DFT results

Crystal, Symmetry, Case, Theory, Remark, Formation energy from the elements [eV per atom]
HfW3Ge2Si6, Cm, -, WC, doubtful: it includes the strain energy of another functional's geometry, -0.31
Pb5S2SeTe2, I4mm, -, DFT-PBE, -, -0.45
ruthenium phosphide (Ru2P), Fm-3m, -, DFT-PBEsol, -, -0.30
strontium tin titanium oxide (Sr2SnTiO6), P4/mmm, -, DFT-PBEsol, -, -2.76
magnesium cadmium oxide (MgCd3O4), Pm-3m, -, DFT-PBE, -, -1.35
cadmium manganese titanium oxide (CdMnTi2O6), R-3, "R-3-ordered, unlike-pair fraction 100%", RPBE, -, -2.32
Zn2TiSiO6, P4/mmm, -, DFT-PBE, -, -1.76
scandium gallium nitride (ScGaN2), P3m1, -, rSCAN, doubtful: it includes the strain energy of another functional's geometry, -1.22
sodium cobalt iron fluoride (Na2CoFeF6), C2/m, -, DFT-r2SCAN, doubtful: it includes the strain energy of another functional's geometry, -2.56
Cd4As2Se, P-6m2, -, DFT-r2SCAN, -, -0.25
IrPt, R-3m, -, DFT-r2SCAN, -, 0.09
Ge5S4Se, Immm, -, PET-MAD-S 1.6 (machine-learned potential), -, -0.16
InScPI, P4mm, -, rev-vdW-DF2, -, -0.68
Al2AsSb, C222, -, PET-OMat-S (machine-learned potential), -, -0.30
tungsten sulfide (WS3), P4/nmm, -, DFT (LDA), doubtful: it includes the strain energy of another functional's geometry, -0.16
LiBiH6, R-3, -, AM05, -, 0.43
cesium barium bromide (CsBaBr3), Pnma, -, DFT (LDA), doubtful: it includes the strain energy of another functional's geometry, -2.32
cubic Na3SbSe4, -, -, DFT-r2SCAN, -, -0.88
HfZr4O10, R-3m, -, DFT-PBE, -, -3.38
rubidium bismuth oxide (RbBiO2), R-3m, -, SevenNet-l3i5 (machine-learned potential), -, -1.25
Na6Te2O8FCl, Fm-3m, -, SevenNet-l3i5 (machine-learned potential), -, -1.57
AlB5As6, Amm2, -, PBE+D3(BJ), -, 0.50
Sr3ZnHF7, Amm2, -, SevenNet-0 (machine-learned potential), -, -3.04
RuCrCN, P63mc, -, DFT-PBEsol, -, 0.09